Computed values

Hg2MgSe2S (space group #36) | r2SCAN | net magnetic moment: 0.00 μB per atom
Zr4Sr23TlO32 (space group #65) | r2SCAN0 | density: 4.99 g/cm³ | energy above competing phases: 38 meV/atom
WSi15F64 (space group P-43m) | rev-vdW-DF2 | volume: 16.0 Å³ per atom
Mo5Nb2Ti5 (space group #12) | r2SCAN, from the Fermi surface | mean plasma frequency: 3.78 eV